DFT results

Crystal & Space group & System & Theory & Remark & Result \\
\hline
Al₃Ru₂ & I4/mmm & point defect Pᵢ, P absorbed from P2 gas into its preferred site, coordinated to 2 Al and 4 Ru & RPBE on rescaled r2SCAN geometries & not checked against measurements & solution energy without ZPE correction 1.61 eV; zero-point-corrected dissolution energy (zero-point term from r²SCAN) 1.67 eV \\
amorphous In-Ga-Zn-O (In:Ga:Zn = 10:1:1) & - & In atom (neighbours O at 2.15, 2.18, 2.20 and 2.33 Å; H at 1.74 Å; nearest metal Zn at 3.33 Å; 1.74 Å from the defect) at interstitial H (charge -1; as H on metal; nearest metals In at 1.7 Å, Zn at 2.2 Å, Ga at 3.0 Å, In at 3.1 Å and In at 3.5 Å) & r²SCAN & not checked against measurements; a learned potential made the glass; usually not the lowest form at this charge; includes a lasting rearrangement of the glass; without the cell's charged background, about 0.2 eV higher per unit of positive charge; with the core hole its sign may differ & initial-state In 1s binding energy relative to the average for indium in the defect-free film 0.47 eV; change in the atom's initial-state In 1s binding energy on introducing the defect 0.04 eV \\
(Ni_WV_S) pair in suspended monolayer 2H-WS₂ & - & - & rev-vdW-DF2 & - & equilibrium charge state at midgap 0.00 e \\
amorphous Ga-Zn oxide (Ga:Zn = 1:2) & - & Ga atom (neighbours O at 1.86, 1.89, 2.07 and 2.10 Å; H at 1.67 Å; nearest metal Zn at 2.83 Å; 1.67 Å from the defect) at an O vacancy holding one H (charge +1; as H on metal; the missing O was bonded to 1 Ga and 3 Zn; nearest metals Ga at 1.9 Å, Zn at 2.0 Å, Zn at 2.5 Å, Zn at 2.6 Å and Zn at 3.5 Å) & LAK on r2SCAN geometries & such values missed their lab check; a learned potential made the glass & ⁷¹Ga quadrupolar coupling constant C_Q 13.7 MHz; quadrupole asymmetry parameter η 0.79 \\